Computed values

| crystal | system | functional | remark | net areal density of Co atoms added per cycle at 100 °C [atoms/nm²] |
|---|---|---|---|---|
| atomic layer deposition (thermal) of cobalt on Co(0001) from the amidinate Co(iPr-amd)2 and then Si2H6 | doses: 10 Pa for 2 s then 100 Pa for 10 s, with 5 s purges, iPr-amd: N,N'-diisopropylacetamidinate | a mean-field microkinetic model on r2SCAN+rVV10//rev-vdW-DF2 (worse than guessing on published processes) | this model missed its lab check; the precursor already loosens a ligand as it lands; the model has no sink for the precursor's carbon, so any that stays limits growth; the precursor may be bound too weakly, as this method favours another spin; saturation is unsure, as dense layers rebuild the surface; no growth of Co, with solid Si3N4 favoured; that may be false, as this functional puts deposition too far uphill | 0.00 |